compound & symmetry & case & theory & remark & result \\
\hline
C15 NbCr2 & Fd-3m & vanadium-for-chromium substitution, 1/16 substitution & HSE06 & - & average DOS within approximately ±0.4 eV of the Fermi level 0.605 states/eV per atom \\
Hf2TiN2 & C2/m & - & HSE06 & - & average DOS within approximately ±0.4 eV of the Fermi level 0.290 states/eV per atom \\
Mg2Fe3P & R-3m & Zn_Fe, 1/12 substitution & LDA & not the ground state & average DOS within approximately ±0.4 eV of the Fermi level 0.801 states/eV per atom; near-EF spin polarization -37.18 %; total spin magnetic moment of the cell 18.06 Bohr magnetons; highest spin magnetic moment among all atomic sites 1.846 Bohr magnetons \\
Sn3Si7 & Imm2 & - & TM & - & average DOS within approximately ±0.4 eV of the Fermi level 0.113 states/eV per atom \\
Zr3TiMoC5 & Cm & - & rev-vdW-DF2 & - & average DOS within approximately ±0.4 eV of the Fermi level 0.257 states/eV per atom \\
SrPt3 & R-3m & - & r2SCAN+D3(BJ)-ATM & - & average DOS within approximately ±0.4 eV of the Fermi level 0.538 states/eV per atom \\
A15 triniobium aluminide & Pm-3n & Fe_Nb, 1/24 substitution & r²SCAN & - & average DOS within approximately ±0.4 eV of the Fermi level 1.127 states/eV per atom \\
Ta2PtAl3 & P63/mmc & - & HSE06 & - & average DOS within approximately ±0.4 eV of the Fermi level 0.268 states/eV per atom \\
ZrVGe & I4/mmm & Ti substituting for V, 1 in 10 & HSE06 & - & average DOS within approximately ±0.4 eV of the Fermi level 0.432 states/eV per atom \\
LaAuN & P4/nmm & V_Au⁰, 24 atoms/cell & LDA & - & average DOS within approximately ±0.4 eV of the Fermi level 0.266 states/eV per atom \\
MoNi5 & Cmmm & Pd substituting for Ni (site 3 of 3), 1 in 30 & HSE06 & - & average DOS within approximately ±0.4 eV of the Fermi level 0.546 states/eV per atom \\
CaPtZnAl2 & I4mm & - & r2SCAN-L & - & average DOS within approximately ±0.4 eV of the Fermi level 0.475 states/eV per atom \\